Relaxed structures from a DFT study of these cases:
- W(CO)6 adsorbed on a full inhibitor layer of aniline (bound by aniline → C6H6N* + ½ H2; 4.5 per nm²) on bare TiN(100)
- the reaction W(CO)6 → W(CO)5* + CO* at a full inhibitor layer of aniline (bound by aniline → C6H6N* + ½ H2; 4.5 per nm²) on bare TiN(100)
- the reaction [C6H6N]* + W(CO)6 → [C6H6N]W(CO)5* + CO at a full inhibitor layer of aniline (bound by aniline → C6H6N* + ½ H2; 4.5 per nm²) on bare TiN(100)
- W(CO)6 adsorbed on a full inhibitor layer of aniline (bound by aniline → C6H6N* + ½ H2; 4.5 per nm²), less one molecule per cell, on bare TiN(100)
- the reaction [C6H6N]* + W(CO)6 → [C6H6N]W(CO)5* + CO at a full inhibitor layer of aniline (bound by aniline → C6H6N* + ½ H2; 4.5 per nm²), less one molecule per cell, on bare TiN(100)
- the reaction W(CO)6 → W(CO)5* + CO* at a full inhibitor layer of aniline (bound by aniline → C6H6N* + ½ H2; 4.5 per nm²), less one molecule per cell, on bare TiN(100)

They can include metastable forms and reference structures, such as a clean host or a free molecule. Learned potentials proposed many of the starting structures, and made any amorphous part.

A slab (C54H48N88O6Ti80W), relaxed in r2SCAN+rVV10 with the first 80 atoms held:
277
Lattice="13.3585 0 0 0 13.3585 0 0 0 30" pbc="T T F"
N 0 0 6
N 6.679 0 6
Ti 4.676 0.668 6
Ti 11.355 0.668 6
N 2.672 1.336 6
N 9.351 1.336 6
Ti 0.668 2.004 6
Ti 7.347 2.004 6
N 5.343 2.672 6
N 12.023 2.672 6
Ti 3.34 3.34 6
Ti 10.019 3.34 6
N 1.336 4.008 6
N 8.015 4.008 6
Ti 6.011 4.676 6
Ti 12.691 4.676 6
N 4.008 5.343 6
N 10.687 5.343 6
Ti 2.004 6.011 6
Ti 8.683 6.011 6
N 0 6.679 6
N 6.679 6.679 6
Ti 4.676 7.347 6
Ti 11.355 7.347 6
N 2.672 8.015 6
N 9.351 8.015 6
Ti 0.668 8.683 6
Ti 7.347 8.683 6
N 5.343 9.351 6
N 12.023 9.351 6
Ti 3.34 10.019 6
Ti 10.019 10.019 6
N 1.336 10.687 6
N 8.015 10.687 6
Ti 6.011 11.355 6
Ti 12.691 11.355 6
N 4.008 12.023 6
N 10.687 12.023 6
Ti 2.004 12.691 6
Ti 8.683 12.691 6
Ti 0 0 8.112
Ti 6.679 0 8.112
N 4.676 0.668 8.112
N 11.355 0.668 8.112
Ti 2.672 1.336 8.112
Ti 9.351 1.336 8.112
N 0.668 2.004 8.112
N 7.347 2.004 8.112
Ti 5.343 2.672 8.112
Ti 12.023 2.672 8.112
N 3.34 3.34 8.112
N 10.019 3.34 8.112
Ti 1.336 4.008 8.112
Ti 8.015 4.008 8.112
N 6.011 4.676 8.112
N 12.691 4.676 8.112
Ti 4.008 5.343 8.112
Ti 10.687 5.343 8.112
N 2.004 6.011 8.112
N 8.683 6.011 8.112
Ti 0 6.679 8.112
Ti 6.679 6.679 8.112
N 4.676 7.347 8.112
N 11.355 7.347 8.112
Ti 2.672 8.015 8.112
Ti 9.351 8.015 8.112
N 0.668 8.683 8.112
N 7.347 8.683 8.112
Ti 5.343 9.351 8.112
Ti 12.023 9.351 8.112
N 3.34 10.019 8.112
N 10.019 10.019 8.112
Ti 1.336 10.687 8.112
Ti 8.015 10.687 8.112
N 6.011 11.355 8.112
N 12.691 11.355 8.112
Ti 4.008 12.023 8.112
Ti 10.687 12.023 8.112
N 2.004 12.691 8.112
N 8.683 12.691 8.112
Ti 11.378 0.655 10.222
N 2.682 1.328 10.249
N 9.358 1.329 10.244
Ti 0.669 2 10.241
Ti 7.354 2.007 10.226
N 5.339 2.672 10.239
N 12.018 2.679 10.243
Ti 3.311 3.351 10.219
Ti 9.99 3.353 10.221
N 8.02 4.004 10.249
Ti 6.06 4.691 10.218
Ti 12.738 4.686 10.229
N 4.008 5.342 10.243
N 10.688 5.343 10.248
Ti 1.959 5.995 10.21
Ti 8.641 6.009 10.217
Ti 4.696 7.33 10.215
Ti 11.369 7.335 10.221
N 2.677 8.014 10.232
N 9.353 8.009 10.232
Ti 0.668 8.681 10.219
Ti 7.349 8.677 10.228
N 5.337 9.356 10.249
N 12.016 9.361 10.236
Ti 9.986 10.033 10.225
Ti 3.321 10.063 10.237
Ti 6.039 11.366 10.248
Ti 12.734 11.376 10.234
N 4.011 12.022 10.22
N 10.684 12.024 10.247
Ti 1.983 12.679 10.246
Ti 8.637 12.685 10.236
N 0.001 0.008 10.261
N 6.68 0.003 10.28
Ti 4.702 0.623 10.252
N 1.338 3.997 10.257
N 6.674 6.685 10.254
N 13.353 6.686 10.252
N 1.338 10.684 10.257
N 8.013 10.681 10.259
Ti 2.663 1.353 12.231
Ti 9.347 1.355 12.236
Ti 5.363 2.669 12.213
Ti 12.035 2.667 12.229
Ti 3.997 5.343 12.23
Ti 10.684 5.348 12.232
Ti 2.662 8.02 12.214
Ti 9.325 8.012 12.244
Ti 5.348 9.329 12.234
Ti 12.029 9.346 12.212
Ti 10.667 12.032 12.238
N 4.67 0.7 12.334
N 11.328 0.673 12.326
N 7.361 2.019 12.31
N 3.367 3.327 12.334
N 10.042 3.337 12.332
N 6.006 4.678 12.334
N 12.682 4.685 12.349
N 2.016 6.017 12.303
N 8.692 6.018 12.311
N 4.639 7.344 12.318
N 11.323 7.348 12.312
N 0.668 8.684 12.303
N 7.338 8.662 12.314
N 3.349 9.992 12.326
N 10.036 10.023 12.32
N 12.685 11.359 12.346
Ti 4.018 12.018 12.311
N 1.994 12.701 12.325
N 0.673 2.01 12.363
N 6.027 11.339 12.351
N 8.686 12.701 12.392
Ti 1.374 4.01 12.544
Ti 8.057 4.007 12.542
Ti 6.64 6.662 12.526
Ti 13.333 6.678 12.504
Ti 1.36 10.666 12.534
Ti 8.022 10.666 12.53
Ti 6.717 13.35 12.55
Ti 13.328 13.339 12.549
H 9.968 8.563 14.118
H 5.494 0.739 14.431
H 2.88 8.333 14.402
N 13.231 0.114 14.533
N 6.385 0.257 14.541
H 9.751 1.921 14.491
N 8.156 4.095 14.483
N 1.521 4.193 14.491
N 6.528 6.797 14.486
N 13.309 6.962 14.455
N 8.041 10.46 14.506
N 1.412 10.615 14.496
H 11.759 11.219 14.546
C 3.841 12.126 14.485
H 5.193 4.454 14.62
H 12.111 4.588 14.742
H 1.268 5.16 14.696
H 0.424 7.836 14.669
H 0.375 0.942 14.846
H 2.387 1.65 14.766
H 7.703 4.963 14.768
H 7.055 7.62 14.773
H 0.972 11.467 14.842
C 9.362 8.47 15.017
H 7.424 11.118 14.974
C 2.532 8.637 15.388
C 8.53 9.546 15.402
C 9.46 2.295 15.472
H 10.262 6.602 15.546
C 11.881 11.686 15.519
C 8.65 3.437 15.58
C 5.253 5.002 15.555
C 5.911 6.246 15.591
C 12.785 6.439 15.616
C 1.829 9.844 15.554
O 3.682 12.29 15.596
C 12.64 12.868 15.626
C 2.219 2.192 15.698
C 1.783 3.529 15.66
C 12.181 5.171 15.654
H 8.545 12.564 15.805
C 6.628 0.211 15.883
C 9.67 7.436 15.894
H 3.381 6.893 16.286
H 4.856 1.33 16.354
H 10.559 0.768 16.475
C 2.87 7.831 16.463
H 10.837 10.121 16.535
C 7.765 12.949 16.451
C 9.949 1.652 16.594
O 5.195 10.192 16.638
C 11.378 11.051 16.647
H 4.307 3.453 16.681
C 4.781 4.423 16.725
C 5.705 0.802 16.77
C 5.989 6.902 16.832
C 12.885 7.162 16.819
H 13.314 8.157 16.798
C 8.224 9.619 16.778
C 12.82 0.043 16.921
H 2.724 0.506 16.915
C 2.43 1.545 16.91
H 11.323 3.644 16.868
C 8.354 3.899 16.88
C 1.615 4.188 16.897
C 11.753 4.634 16.856
H 1.311 5.228 16.898
H 6.438 7.883 16.862
C 1.561 10.243 16.881
H 0.009 0.971 17.034
H 7.729 4.778 16.992
H 7.68 10.478 17.138
H 1.043 11.181 17.05
C 9.263 7.485 17.218
C 8.601 8.625 17.662
C 5.275 10.682 17.673
C 2.573 8.232 17.76
C 7.919 12.882 17.814
C 9.652 2.123 17.868
H 9.5 6.673 17.891
C 11.586 11.581 17.917
C 8.842 3.247 17.998
C 4.917 5.063 17.951
C 11.898 5.34 18.046
C 5.514 6.319 17.992
C 12.457 6.614 18.015
C 1.935 9.454 17.956
C 12.308 12.766 18.039
C 5.865 0.75 18.143
C 2.235 2.206 18.116
C 1.827 3.538 18.094
H 8.818 12.427 18.216
H 2.846 7.609 18.601
C 6.971 0.078 18.702
H 10.04 1.61 18.74
H 8.336 8.718 18.707
H 5.184 1.306 18.779
H 11.202 11.069 18.791
H 4.546 4.594 18.854
H 5.601 6.856 18.931
H 12.558 7.192 18.927
H 8.589 3.627 18.982
H 1.673 4.079 19.021
H 11.569 4.9 18.98
H 1.708 9.791 18.961
H 12.485 13.201 19.017
H 2.376 1.685 19.053
O 2.337 12.54 19.15
C 3.449 12.249 19.205
W 5.337 11.566 19.509
H 7.252 0.257 19.732
C 7.12 10.774 20.095
C 4.497 9.994 20.301
O 8.089 10.328 20.521
O 4.017 9.052 20.771
C 5.261 12.548 21.291
O 5.175 13.1 22.293

A slab (C48H48N88Ti80), relaxed in r2SCAN+rVV10 with the first 80 atoms held:
264
Lattice="13.3585 0 0 0 13.3585 0 0 0 27.5" pbc="T T F"
N 0 0 6
N 6.679 0 6
Ti 4.676 0.668 6
Ti 11.355 0.668 6
N 2.672 1.336 6
N 9.351 1.336 6
Ti 0.668 2.004 6
Ti 7.347 2.004 6
N 5.343 2.672 6
N 12.023 2.672 6
Ti 3.34 3.34 6
Ti 10.019 3.34 6
N 1.336 4.008 6
N 8.015 4.008 6
Ti 6.011 4.676 6
Ti 12.691 4.676 6
N 4.008 5.343 6
N 10.687 5.343 6
Ti 2.004 6.011 6
Ti 8.683 6.011 6
N 0 6.679 6
N 6.679 6.679 6
Ti 4.676 7.347 6
Ti 11.355 7.347 6
N 2.672 8.015 6
N 9.351 8.015 6
Ti 0.668 8.683 6
Ti 7.347 8.683 6
N 5.343 9.351 6
N 12.023 9.351 6
Ti 3.34 10.019 6
Ti 10.019 10.019 6
N 1.336 10.687 6
N 8.015 10.687 6
Ti 6.011 11.355 6
Ti 12.691 11.355 6
N 4.008 12.023 6
N 10.687 12.023 6
Ti 2.004 12.691 6
Ti 8.683 12.691 6
Ti 0 0 8.112
Ti 6.679 0 8.112
N 4.676 0.668 8.112
N 11.355 0.668 8.112
Ti 2.672 1.336 8.112
Ti 9.351 1.336 8.112
N 0.668 2.004 8.112
N 7.347 2.004 8.112
Ti 5.343 2.672 8.112
Ti 12.023 2.672 8.112
N 3.34 3.34 8.112
N 10.019 3.34 8.112
Ti 1.336 4.008 8.112
Ti 8.015 4.008 8.112
N 6.011 4.676 8.112
N 12.691 4.676 8.112
Ti 4.008 5.343 8.112
Ti 10.687 5.343 8.112
N 2.004 6.011 8.112
N 8.683 6.011 8.112
Ti 0 6.679 8.112
Ti 6.679 6.679 8.112
N 4.676 7.347 8.112
N 11.355 7.347 8.112
Ti 2.672 8.015 8.112
Ti 9.351 8.015 8.112
N 0.668 8.683 8.112
N 7.347 8.683 8.112
Ti 5.343 9.351 8.112
Ti 12.023 9.351 8.112
N 3.34 10.019 8.112
N 10.019 10.019 8.112
Ti 1.336 10.687 8.112
Ti 8.015 10.687 8.112
N 6.011 11.355 8.112
N 12.691 11.355 8.112
Ti 4.008 12.023 8.112
Ti 10.687 12.023 8.112
N 2.004 12.691 8.112
N 8.683 12.691 8.112
Ti 4.71 0.652 10.228
Ti 11.382 0.653 10.223
N 2.679 1.33 10.234
N 9.359 1.33 10.246
Ti 0.666 2.001 10.241
Ti 7.35 2.005 10.223
N 5.337 2.678 10.241
N 12.015 2.681 10.242
Ti 3.306 3.354 10.227
Ti 9.985 3.358 10.221
N 8.019 4.005 10.25
Ti 6.062 4.682 10.227
Ti 12.736 4.687 10.233
N 4.007 5.34 10.245
N 10.689 5.346 10.25
Ti 1.958 6.001 10.22
Ti 8.643 6.009 10.217
Ti 4.702 7.323 10.213
Ti 11.38 7.337 10.224
N 2.678 8.007 10.23
N 9.358 8.01 10.243
Ti 0.668 8.685 10.226
Ti 7.35 8.672 10.224
N 5.339 9.353 10.242
N 12.015 9.361 10.242
Ti 3.312 10.033 10.212
Ti 9.985 10.037 10.234
Ti 6.06 11.359 10.22
Ti 12.733 11.368 10.237
N 4.009 12.023 10.243
Ti 1.955 12.69 10.222
Ti 8.633 12.689 10.234
N 6.677 0.004 10.261
N 13.354 0.007 10.264
N 1.336 4 10.261
N 6.677 6.68 10.255
N 13.356 6.686 10.264
N 1.339 10.684 10.252
N 8.017 10.68 10.258
N 10.682 12.024 10.25
Ti 2.661 1.343 12.218
Ti 9.344 1.346 12.234
Ti 5.36 2.663 12.222
Ti 12.035 2.67 12.226
Ti 3.996 5.342 12.234
Ti 10.686 5.357 12.235
Ti 2.672 8.02 12.209
Ti 9.341 8.022 12.236
Ti 5.345 9.329 12.224
Ti 12.035 9.351 12.227
Ti 4.02 12.017 12.22
Ti 10.661 12.026 12.24
N 4.657 0.671 12.343
N 11.326 0.673 12.33
N 0.663 1.998 12.346
N 7.357 2.007 12.291
N 3.358 3.33 12.343
N 10.028 3.347 12.323
N 6.016 4.67 12.345
N 2.02 6.011 12.323
N 8.701 6.021 12.317
N 4.647 7.342 12.32
N 11.33 7.352 12.338
N 0.682 8.698 12.304
N 7.344 8.657 12.307
N 3.369 10.008 12.313
N 5.994 11.343 12.318
N 2.017 12.7 12.316
N 12.68 4.688 12.37
N 10.023 10.021 12.36
N 12.688 11.357 12.353
N 8.678 12.705 12.378
Ti 1.36 4.003 12.542
Ti 6.65 6.664 12.529
Ti 13.34 6.679 12.527
Ti 1.391 10.68 12.523
Ti 8.002 10.667 12.525
Ti 6.683 0.014 12.554
Ti 8.053 3.996 12.557
Ti 13.315 13.331 12.554
H 2.595 1.604 14.39
H 10.362 2.506 14.404
H 2.923 8.344 14.412
H 9.68 8.618 14.435
N 13.229 0.06 14.54
N 6.39 0.191 14.515
N 8.088 3.923 14.501
N 1.389 4.011 14.525
H 4.989 4.6 14.502
N 6.569 6.798 14.49
N 0.055 7.039 14.473
N 7.799 10.548 14.479
N 1.605 10.728 14.474
H 5.416 0.459 14.633
H 0.645 7.855 14.611
H 11.87 11.091 14.615
H 0.355 0.907 14.838
H 7.17 7.558 14.809
H 7.14 11.254 14.801
H 1.206 11.607 14.799
H 7.316 4.483 14.858
H 1.009 4.892 14.869
H 11.84 4.923 14.98
H 8.96 13.019 15.053
C 2.363 1.953 15.391
C 9.944 2.623 15.396
C 2.765 8.782 15.395
C 9.174 8.756 15.391
C 5.17 5.049 15.475
C 8.229 9.79 15.536
C 2.136 10.035 15.531
C 1.729 3.199 15.571
C 8.755 3.353 15.561
C 5.986 6.194 15.578
C 12.077 11.527 15.588
C 12.869 6.688 15.686
C 12.763 12.754 15.66
C 6.973 0.089 15.764
C 12.052 5.557 15.839
C 8.33 13.132 15.929
H 3.168 0.172 16.255
H 11.533 1.552 16.315
H 3.637 7.079 16.343
H 10.311 7.206 16.319
C 2.729 1.144 16.455
C 10.616 2.096 16.482
H 4.1 3.511 16.499
C 9.594 7.999 16.474
C 3.202 8.058 16.493
C 4.674 4.42 16.609
H 11.217 9.883 16.647
H 0.392 8.359 16.728
C 11.727 10.833 16.737
H 5.159 0.556 16.822
C 13.143 7.467 16.831
C 7.74 10.029 16.839
C 2.032 10.547 16.843
C 6.194 0.256 16.926
C 8.263 3.499 16.875
C 1.476 3.58 16.911
C 6.228 6.693 16.873
C 13.011 13.272 16.949
H 0.153 0.87 17.039
H 7.343 4.049 17.032
H 6.828 7.585 16.976
H 7.005 10.813 16.983
H 1.548 11.507 16.986
H 0.988 4.53 17.097
C 11.547 5.222 17.086
H 10.912 4.357 17.181
C 8.854 12.919 17.191
H 9.898 12.654 17.287
C 2.505 1.558 17.763
C 10.12 2.243 17.77
C 9.129 8.279 17.753
C 3.07 8.576 17.775
C 4.931 4.925 17.877
C 8.208 9.311 17.924
C 2.492 9.833 17.935
C 1.869 2.783 17.972
C 8.93 2.943 17.952
C 5.71 6.074 17.994
C 12.015 11.342 17.998
C 12.649 7.11 18.072
C 12.643 12.581 18.091
C 6.73 0.05 18.186
C 11.85 5.978 18.212
C 8.062 13.04 18.328
H 2.79 0.926 18.594
H 10.644 1.807 18.611
H 9.477 7.694 18.595
H 3.41 8.003 18.628
H 4.537 4.423 18.752
H 8.511 3.058 18.945
H 12.886 7.728 18.931
H 7.829 9.547 18.912
H 2.378 10.258 18.926
H 11.734 10.79 18.886
H 1.673 3.123 18.982
H 5.924 6.493 18.972
H 6.099 0.183 19.058
H 12.86 13.015 19.061
H 11.456 5.691 19.18
H 8.487 12.865 19.31

A slab (C48H42N87O6Ti80W), relaxed in r2SCAN+rVV10 with the first 80 atoms held:
264
Lattice="13.3585 0 0 0 13.3585 0 0 0 32.5" pbc="T T F"
N 0 0 6
N 6.679 0 6
Ti 4.676 0.668 6
Ti 11.355 0.668 6
N 2.672 1.336 6
N 9.351 1.336 6
Ti 0.668 2.004 6
Ti 7.347 2.004 6
N 5.343 2.672 6
N 12.023 2.672 6
Ti 3.34 3.34 6
Ti 10.019 3.34 6
N 1.336 4.008 6
N 8.015 4.008 6
Ti 6.011 4.676 6
Ti 12.691 4.676 6
N 4.008 5.343 6
N 10.687 5.343 6
Ti 2.004 6.011 6
Ti 8.683 6.011 6
N 0 6.679 6
N 6.679 6.679 6
Ti 4.676 7.347 6
Ti 11.355 7.347 6
N 2.672 8.015 6
N 9.351 8.015 6
Ti 0.668 8.683 6
Ti 7.347 8.683 6
N 5.343 9.351 6
N 12.023 9.351 6
Ti 3.34 10.019 6
Ti 10.019 10.019 6
N 1.336 10.687 6
N 8.015 10.687 6
Ti 6.011 11.355 6
Ti 12.691 11.355 6
N 4.008 12.023 6
N 10.687 12.023 6
Ti 2.004 12.691 6
Ti 8.683 12.691 6
Ti 0 0 8.112
Ti 6.679 0 8.112
N 4.676 0.668 8.112
N 11.355 0.668 8.112
Ti 2.672 1.336 8.112
Ti 9.351 1.336 8.112
N 0.668 2.004 8.112
N 7.347 2.004 8.112
Ti 5.343 2.672 8.112
Ti 12.023 2.672 8.112
N 3.34 3.34 8.112
N 10.019 3.34 8.112
Ti 1.336 4.008 8.112
Ti 8.015 4.008 8.112
N 6.011 4.676 8.112
N 12.691 4.676 8.112
Ti 4.008 5.343 8.112
Ti 10.687 5.343 8.112
N 2.004 6.011 8.112
N 8.683 6.011 8.112
Ti 0 6.679 8.112
Ti 6.679 6.679 8.112
N 4.676 7.347 8.112
N 11.355 7.347 8.112
Ti 2.672 8.015 8.112
Ti 9.351 8.015 8.112
N 0.668 8.683 8.112
N 7.347 8.683 8.112
Ti 5.343 9.351 8.112
Ti 12.023 9.351 8.112
N 3.34 10.019 8.112
N 10.019 10.019 8.112
Ti 1.336 10.687 8.112
Ti 8.015 10.687 8.112
N 6.011 11.355 8.112
N 12.691 11.355 8.112
Ti 4.008 12.023 8.112
Ti 10.687 12.023 8.112
N 2.004 12.691 8.112
N 8.683 12.691 8.112
N 13.354 0.006 10.242
Ti 4.684 0.656 10.227
Ti 11.34 0.667 10.235
N 2.677 1.331 10.246
N 9.351 1.331 10.241
Ti 0.687 2.026 10.213
Ti 7.362 1.989 10.235
N 5.344 2.677 10.24
N 12.02 2.679 10.239
Ti 3.316 3.346 10.225
Ti 9.989 3.354 10.224
Ti 6.056 4.693 10.227
Ti 12.727 4.69 10.221
N 4.01 5.345 10.244
N 10.689 5.344 10.244
Ti 1.968 6.012 10.225
Ti 8.649 6.008 10.224
Ti 4.703 7.338 10.227
Ti 11.384 7.333 10.224
N 2.681 8.009 10.245
N 9.359 8.011 10.242
Ti 0.675 8.675 10.224
Ti 7.349 8.679 10.237
N 5.339 9.359 10.242
N 12.015 9.353 10.238
Ti 3.307 10.031 10.235
Ti 9.983 10.037 10.222
Ti 12.729 11.339 10.217
Ti 6.055 11.366 10.234
N 4.013 12.02 10.25
N 10.687 12.023 10.246
Ti 1.993 12.683 10.225
Ti 8.645 12.687 10.223
N 6.672 0.005 10.26
N 1.34 4.013 10.253
N 8.017 4.001 10.257
N 0.001 6.684 10.256
N 6.681 6.687 10.262
N 1.337 10.682 10.254
N 8.016 10.682 10.256
Ti 5.352 2.66 12.217
Ti 12.043 2.66 12.221
Ti 10.699 5.338 12.248
Ti 4.013 5.352 12.234
Ti 2.663 8.019 12.25
Ti 9.349 8.023 12.225
Ti 5.36 9.344 12.226
Ti 12.035 9.356 12.225
Ti 10.69 12.03 12.232
Ti 13.352 13.348 12.235
N 4.64 0.671 12.321
Ti 9.347 1.333 12.275
Ti 2.647 1.353 12.282
N 0.656 1.997 12.29
N 7.34 1.99 12.312
N 3.365 3.344 12.336
N 10.043 3.348 12.308
N 6.017 4.677 12.336
N 12.678 4.678 12.324
N 2.019 6.019 12.349
N 8.704 6.017 12.335
N 4.662 7.352 12.344
N 11.342 7.363 12.331
N 0.669 8.67 12.3
N 7.356 8.683 12.343
N 10.036 10.02 12.341
N 6.009 11.355 12.336
Ti 3.985 12.029 12.251
N 1.999 12.692 12.337
N 8.689 12.698 12.329
N 11.362 0.67 12.385
N 3.35 10.025 12.352
N 12.676 11.365 12.353
Ti 1.376 4.032 12.479
Ti 8.04 4.006 12.487
Ti 6.664 6.666 12.525
Ti 13.326 6.689 12.519
Ti 1.339 10.679 12.501
Ti 6.649 13.345 12.515
Ti 8.057 10.688 12.554
H 10.062 2.077 14.172
H 4.838 4.783 14.406
H 10.634 6.163 14.357
H 3.203 8.821 14.355
N 6.438 0.129 14.488
N 8.032 3.808 14.472
N 1.3 3.854 14.462
N 13.281 6.682 14.501
N 6.67 6.756 14.521
N 1.134 10.52 14.475
N 8.078 10.774 14.515
H 3.108 1.905 14.583
H 9.971 8.871 14.655
H 5.36 11.05 14.696
H 6.888 0.986 14.804
H 0.644 4.536 14.834
H 0.416 11.143 14.834
H 7.565 11.619 14.778
C 2.113 1.628 14.944
H 7.414 4.47 14.934
H 0.801 6.999 14.908
H 7.333 7.449 14.866
C 9.346 1.822 14.951
C 1.131 2.638 15.064
C 11.143 5.762 15.235
C 2.576 8.716 15.24
C 8.386 2.799 15.315
C 5.059 5.148 15.404
C 1.516 9.629 15.436
H 2.661 12.954 15.357
C 5.537 13.063 15.444
H 10.306 13.327 15.412
C 1.894 0.352 15.453
C 12.493 6.097 15.461
C 5.038 11.745 15.464
C 6.036 6.154 15.578
C 9.466 9.085 15.597
C 8.48 10.091 15.636
C 9.582 0.705 15.743
C 13.297 2.317 15.746
H 12.532 3.08 15.864
H 9.323 5.003 16.033
C 0.703 0.048 16.102
H 3.83 7.204 16.081
C 10.371 5.173 16.227
C 13.095 1.044 16.252
H 3.643 3.821 16.297
C 2.993 7.865 16.257
C 5.131 0.562 16.489
H 5.445 1.599 16.461
C 4.408 4.568 16.484
C 4.296 11.283 16.548
H 0.562 12.426 16.537
C 7.811 2.671 16.6
H 3.99 10.246 16.576
C 13.021 5.784 16.735
H 10.694 7.728 16.704
C 0.875 9.593 16.695
H 12.163 0.83 16.762
C 9.898 8.458 16.759
O 11.268 11.506 16.769
C 8.912 0.541 16.946
H 7.122 3.439 16.941
H 0.7 6.028 16.934
C 6.346 6.517 16.909
H 0.024 10.244 16.859
C 7.925 10.402 16.898
H 7.156 11.164 16.955
H 7.098 7.282 17.079
C 8.069 1.563 17.386
C 4.375 0.097 17.549
C 10.914 4.854 17.463
C 2.377 7.884 17.501
H 9.041 13.002 17.535
C 3.974 12.122 17.604
C 12.249 5.172 17.707
C 1.306 8.754 17.704
C 4.721 4.949 17.784
C 11.339 11.763 17.882
C 5.7 5.924 17.98
C 9.33 8.767 17.989
C 8.332 9.739 18.043
H 10.307 4.38 18.223
H 4.091 0.783 18.341
H 7.573 1.47 18.347
H 2.722 7.228 18.29
H 3.408 11.748 18.445
H 4.212 4.498 18.627
H 12.697 4.935 18.666
H 0.792 8.767 18.66
H 9.656 8.253 18.885
H 5.961 6.234 18.986
H 7.861 9.984 18.989
O 11.386 2.004 19.313
C 11.431 0.876 19.488
O 1.347 12.433 19.649
C 0.21 12.334 19.693
W 11.533 12.219 19.871
C 9.503 12.227 20.145
C 11.666 10.222 20.297
O 8.377 12.292 20.331
O 11.768 9.113 20.557
C 11.751 12.616 21.866
O 11.88 12.821 22.983
